crystal  space group  system  theory  remark  result
clean (10-10) facet of GaN  -  ordered monolayer of the carboxylic acid C13H26O2 (R-COOH → RCOO* + H*, R = dodecyl, H* on a surface anion), 4.06 × 10¹⁴ molecules/cm², 2 per cell  rev-vdW-DF2  -  count of tail torsion angles in the gauche state 0 per cell; ⟨N_bonds⟩ (molecule–surface) 1.5 per molecule; average distance from the adsorbate's O to the surface Ga atoms it is bonded to 1.95 angstrom
TiAl3 (titanium trialuminide)  #139  V dissolved, element-rich limits at μi = μi(pure element) or where a vacancy formation energy reaches zero, other compounds neglected  PBEsol on r2SCAN geometries  the same calculation in r2SCAN missed its lab check; this route is in doubt  equilibrium Ea for Al-vacancy-assisted diffusion from the ground-state site, Ti-rich 2.95 eV; Q (V_Al mechanism, equilibrium, Al-rich, from the most stable site) 5.45 eV
the gas-phase protolysis Co(CH2CHCH2)(CO)3 + HI → CoI(CO)3 + CH3CHCH2  -  -  transition-state theory with Eckart tunneling on r2SCAN-D4//ωB97X-D3(BJ)  the same calculation in ωB97M-V missed its lab check on rates; needs a change of spin, so may be far slower; a path in another spin may be far faster  log10(k∞/cm³ molecule⁻¹ s⁻¹) at 100 °C on the singlet surface -23.1; log10(k∞/cm³ molecule⁻¹ s⁻¹) at 200 °C on the singlet surface -21.1; log10(k∞/cm³ molecule⁻¹ s⁻¹) at 300 °C on the singlet surface -19.7; log10(k∞/cm³ molecule⁻¹ s⁻¹) at 400 °C on the singlet surface -18.7
theta-aluminium oxide  -  Si_{Al}, at the Al site with 4 O neighbors (average distance 1.77 Å), spin moment 1 μB in the 0 charge state and 0 μB in the -1 charge state  HISS + one-dimensional multiphonon theory with HSE06 coupling  one charge is never the lowest (negative U); a lower electronic state was found; such values missed their lab check badly, and real capture can be far faster  direct non-radiative multiphonon capture cross-section for electrons at 300 K, defect initially in charge state 0 1.3e-15 cm²
Pt (platinum)  #225  foreign Fe atom on the (111) crystal face, substitutional Fe in the topmost Pt layer at the base of a close-packed step (type B, triangular microfacet), Fe–Fe spacing 8.3 Å along the step, unreconstructed vicinal (332) with 12.8 Å terraces  PBEsol  -  Δz above the unrelaxed step-edge atoms -2.18 angstrom; lateral distance from the unrelaxed step edge (positive towards the lower terrace) 0.91 angstrom; closest Fe-Pt contact 2.68 angstrom
anatase TiO2 with 1 Dy for Ti and 1 interstitial H in 16 formula units  -  lowest arrangement found, stress-free, space group Pm  DD-PBE0 on r2SCAN+rVV10 geometries  not checked against measurements; 4f levels left out  calculated energy band gap 3.6 eV
hydroxylated m-ZrO2(001) (7.5 bridging OH/nm²) after adsorption of 0.9 HF/nm²  -  1.07 nm² surface cell  r2SCAN+rVV10  -  Bader charge state (average net charge) of newly added F attached to 1 Zr -0.76 e; average F-Zr distance for added F with 1 bonded Zr neighbors 2.001 angstrom
pristine Ru(0001) slab  -  band of the antisymmetric deformation of CH3 bonded to three Ru (2 modes per cell) at the reacting site after the step GaMe3 → GaMe2* + Me*, cell area 1.0 nm²  rev-vdW-DF2  such values missed their lab check in r2SCAN+rVV10; the product may have lower forms  intensity-weighted mean harmonic frequency 1274 cm-1
α-cristobalite SiO2(101) with 4.9 single silanols per nm²  -  band of the Si-O stretch of O bonded to Si and Sn (mixed with the Sn-O stretch of O bonded to Si and Sn; one mode per cell) at the reacting site before the step Sn-O-H* + HfCl4 → Sn-O-HfCl3* + HCl (earlier: SnCl4 binds at O-H and loses Cl as HCl, then H2O replaces the grafted group's Cl with OH, releasing HCl (three times)), 1.6 nm² cell  r2SCAN+rVV10  such values missed their lab check in r2SCAN+rVV10  harmonic normal-mode frequency 1054 cm-1; ω_harm (D in place of H) 1049 cm-1
reaction of the F⁻ anion with Ti(OH)3–OTi(OH)3 (model compound for TiO2) that cleaves the Ti–O linkage in water  -  with 1 additional explicit H₂O, etchant 1 mol/L, path beginning with the incoming ligand binding to the metal  LC-ωPBE-D3(BJ)/SMD//B3LYP-D4  this method missed its lab check; the change with temperature is unreliable; the metal has fewer neighbors than in many solids, so may react far more easily than its film; the metal may hold too few waters; with so few waters the barrier may be far off; ωB97M-V's barriers on metals are below measured ones; forms with a further bridge, which can be much lower, were left out  log10 of the per-bond transition state theory rate in s⁻¹ at 80 °C in 1 M etchant 6.3
hexagonal lanthanum(III) oxide  -  migration of the zirconium interstitial, path: the lowest for long-range travel within one plane, charge +2  r2SCAN  not checked against measurements  migration barrier 2.15 eV
interstitial O in amorphous InGaZnO4  -  at a site where it rests at charge 0 as a peroxide ion, with O bonded to Ga at 1.87 Å, Zn at 2.24 Å, and O bonded to Zn at 2.02 Å, Zn at 2.17 Å, In at 2.31 Å, Fermi level at the conduction band minimum, against ½O2  HSE06 (relaxed in HSE06)  a learned potential made the glass; not checked against measurements, and a related check on crystals missed; one site in one model  formation energy in charge state -1 0.35 eV; formation energy in charge state -2 -1.01 eV
β-Si3N4(0001) substrate with reactive-site densities of 6.0 NH2/nm² and 6.0 NH/nm²  -  reaction N-H* + MnCp2 → N-Mn(C5H5)* + CpH (first ligand exchange), 1.50 nm² surface cell  r2SCAN+rVV10  -  Bader charge of the reacting N atom at the transition state -1.74 e; Bader charge of the reacting H atom at the transition state 0.29 e; Bader charge of the reacting Mn atom at the transition state 1.28 e
polar orthorhombic hafnium dioxide  #29  Ti_{Hf}, charge +2, spin 1, about C1 symmetry, nucleus: O with 2 Hf at 2.17 to 2.28 Å, 1 Ti at 2.25 Å and 1 O at 2.49 Å, with the most spin  HSE06  a lower, rearranged state exists; the electron may be partly the host's own  isotropic hyperfine parameter a for ¹⁷O -24.2 MHz; ¹⁷O dipolar hyperfine coupling T (A∥ = a_iso + 2T) -63.1 MHz; eQV_zz/h at the ¹⁷O nucleus -14.0 MHz; quadrupole asymmetry parameter 0.10; integrated spin magnetization in the atom's Voronoi volume 0.850 electrons; l = 0 projected spin population in the atom's PAW sphere 0.012 electrons
aqueous species Hg(C2H8N2)(OH)⁺  -  T-shaped, singlet, ligand bound by 2 amine N; ligand, in any protonation state: ethylenediamine  ωB97M-V/SMD//B3LYP-D4 with 12 explicit outer waters  -  total intrinsic atomic orbital (IAO) charge on the outer waters 0.01 e
diamond(111), with one H on each top C atom, after replacing 9.1 H per nm² by Cl  -  0.88 nm² surface cell  r2SCAN+rVV10  this method missed its lab check on level shifts  ΔE_vac vs. the unmodified surface (referenced to the potential deep in the slab) 2.27 eV
pseudomorphic Al0.25Ga0.75N/GaN(0001)  -  N atom (bonded to 1 Al at 1.89 Å and 3 Ga at 1.93 to 1.98 Å; 3.2 Å from the defect's centre; 1.0 Å into the Al0.25Ga0.75N from the interface at the Ga face (0001) of GaN) at an N vacancy (charge -1; 1.0 Å into the Al0.25Ga0.75N from the interface at the Ga face (0001) of GaN) in a stack  r2SCAN ΔSCF on HSE06 geometries  atoms' shifts narrowly missed their lab check; one small model of the interface; the alloy is an ordered stand-in  N 1s core-level shift (CLS) referenced to the same atom in the defect-free cell -0.64 eV
WO2Cl2 on Si-terminated tetragonal WSi2(112) with 12.1 preadsorbed O atoms per nm²  -  surface cell area 1.24 nm²  rev-vdW-DF2  this method missed its lab check on clean surfaces; the surface itself rearranges; the layer rearranges into a higher form than its reference, and a lower one may exist; an adsorbed state may be short-lived; it may split as it lands; may include a further rebuilding of the surface  E_ads (negative if bound) -1.11 eV; adsorption energy relative to that on the clean surface (positive = destabilized) 1.83 eV
HCHO adsorbed on Rh(111) precovered with 3.0 PF3 per nm²  -  1.01 nm² cell  rev-vdW-DF2  this method missed its lab check on clean surfaces  E_ads (negative if bound) -1.15 eV; adsorption energy relative to that on the clean surface (positive = destabilized) -0.02 eV
surface reaction O3(ads) → O2(ads) + O(ads) on Ir(111) precovered with 1.2 ethylcyclopentadienyl groups per nm²  -  surface cell area 1.61 nm²  RPBE//rev-vdW-DF2  no saddle, as the path falls straight to the products  energy at the proposed path's maximum minus that of the non-interacting adsorbed products 2.00 eV; E_max of the proposed path vs. gas-phase reactant -1.85 eV
substitutional Si on the Ta site in amorphous Ta39Al14N47  -  site-averaged  RPBE on r2SCAN geometries  not checked against measurements; a learned potential made the glass  energy of substitution with Si and Ta chemical potentials taken from the bulk elements 1.82 eV
gas-phase dissociative electron attachment e⁻ + Te(NH2)(NHtBu) → Te(NH2)⁻ + NHtBu  -  -  r2SCAN-D4//ωB97X-D3(BJ)  not checked against measurements  thermodynamic threshold energy at 0 K 0.43 eV
La on Si's site near the interface of SiO2 on the polar faces of 4H-SiC  -  0.9 Å into the 4H-SiC from interface 2, the C face, (000-1), of 4H-SiC against SiO2, at a site bonded to 4 C  TASK  one site in one model; includes a wider rearrangement of the stack; not converged with the cell's size; its depth differs with its charge  -1/-3 trap level above the valence band edge of 4H-SiC 1.45 eV
O vacancy near the monoclinic-HfO2(001)/amorphous-SiO2 interface  -  within non-crystalline SiO2, 0.6 Å from interface no. 1  r2SCAN  one site in one model; shallow levels aren't counted  stable charge state with the Fermi level at the VBM of monoclinic HfO2 2 e; thermodynamically stable charge q with EF at EC of monoclinic HfO2 0.00 e